## Cu1 In1 Pd1 Ti1 (space group F-43m)
PET-OMat-S (machine-learned potential) results
remark: without LO-TO splitting
highest zone-center phonon frequency: 191 cm⁻¹

## chalcopyrite MgSiN2 (space group I-42d), +1.5% uniaxial strain along [110]
r2SCAN results
volume: 10.6 Å³ per atom

## ordered In<sub>0.75</sub>Ga<sub>0.25</sub>Sb<sub>0.25</sub>As<sub>0.75</sub> (space group P3m1)
PBEsol results
volume: 28.3 Å³ per atom

## Ag4 Ba1 La1 (space group F-43m)
BEEF-vdW results
volume: 26.0 Å³ per atom